Calculated properties

| compound | space group | case | functional | defect formation energy (no ionic relaxation) [eV] |
|---|---|---|---|---|
| SrGaGe | P63/mmc, #194 | neutral Ge-site vacancy, μ_Ge at the Ge-rich limit | DFT (r2SCAN) | 2.19 |